Calculated properties

compound & case & functional & remark & result \\
\hline
CH3OH* → CH2OH* + H* on Rh(211) with 1.7 hfac ligands per nm² preadsorbed & 1.78 nm² cell, hfac: hexafluoroacetylacetonate & rev-vdW-DF2 & this method missed its lab check on clean surfaces' barriers; the layer has a lower arrangement that the search missed; the layer rearranges into a higher form than its reference, and a lower one may exist; the search may have missed a lower arrangement of the layer; any barrier to entering the layer is left out & E_TS − E(gas-phase reactant) -0.65 eV \\
amorphous Ga-Zn oxide (Ga:Zn = 1:1) & Ga atom (neighbours O at 1.80, 1.81, 1.87 and 1.94 Å; nearest metal Zn at 3.11 Å; 3.86 Å from the defect) at an O vacancy holding one H (charge 0; as H on metal; the missing O was bonded to 2 Ga and 2 Zn; nearest metals Ga at 1.7 Å, Ga at 1.9 Å, Zn at 2.2 Å, Zn at 2.4 Å and Zn at 3.5 Å) & r²SCAN & a learned potential made the glass; this form is never the stable one in HSE06 & atomic s spin population ρ_s in the PAW sphere 0.004 electrons; p contribution to the atom's net spin in its projector augmented-wave (PAW) sphere 0.004 electrons; d spin density integrated over the atom's PAW sphere 0.001 electrons \\
the aqueous cleavage of the Si-Si bond of Si(OH)2-Si on an edge of a ten-atom cage cut from silicon and capped with H, as on a (100) face (a cluster model of silicon) by acid hydrolysis with H3O⁺ & 3 further explicit waters, etchant at 1 mol/L, direct path with no adduct & PBE0-D3(BJ)/SMD//B3LYP-D4 & this method missed its lab check; in ωB97M-V/SMD it lies below a neighboring minimum, so is no barrier from that side; probably too high, as the hydronium must stay beside the bond & Gibbs free energy of TS2 (2 H transfers) relative to the separated reactants at 25 °C 102.9 kJ/mol \\
Mg1 O1 & Li(Mg)–Ga(Mg), charge-state-specific ground-state geometry & HSE06 & not checked against measurements & (+1/0) donor level above the valence band 0.04 eV; pressure coefficient of the energy separation from the VBM up to the (+1/0) level -9 meV/GPa; pressure coefficient of the (+1/0) transition level relative to the conduction band, as depth below the CBM 73 meV/GPa \\
amorphous In-Ga-Zn oxide (In:Ga:Zn = 2:1:3) & Ga atom (bonded to 4 O; to 5 O without the defect; 3.48 Å from the defect) at an O vacancy holding one H (charge -1; as H on metal; the missing O was bonded to 3 In and 1 Zn; nearest metals In at 2.0 Å, In at 2.1 Å, Zn at 2.4 Å, Zn at 3.2 Å and Zn at 3.2 Å) & HSE06 on r2SCAN geometries & such values missed their lab check; a learned potential made the glass; it may ionize in a larger cell; metals trap two of the electrons, and in HSE06 such forms are almost never as stable as charge +1; includes a lasting rearrangement of the glass & ⁷¹Ga C_Q 21.0 MHz \\
5-atom magnesium cluster supported on clean CoSi2(111) with Si-Co-Si trilayer termination & no reaction with the surface & r2SCAN+rVV10 & this method missed its lab check; a larger cell may hold a lower, longer shape & energy change on going from the flat-lying to the heaped or upright form 0.34 eV \\
Si(111), with one OH on each top Si atom & band of the skeletal bend at Mo bonded to Cl and three O (mixed with the torsion of OH bonded to Si; 2 modes per cell) at the reacting site after the step O-H* + MoO2Cl2 → O-MoO2Cl* + HCl, 1.2 nm² cell & r2SCAN+rVV10 & an idealized termination; the product may have lower forms & relative contribution of the named vibration to the band 49 % \\
clean Pt(111) & Cl atom (bonded to 3 Pt of the surface; one of 2 alike) of reacted Cl2 (split into 2 × Cl (on Pt)), 0.94 nm⁻² coverage & r2SCAN on r2SCAN+rVV10 geometries & other products may be lower & net Bader charge of the chlorine atom in the ground state -0.30 e; Bader charge on core-ionised Cl, counting the hole's positive charge 0.03 e; gain in QTAIM electron population of the adsorbate due to the core hole (exaggerates the charge transfer) 0.68 \\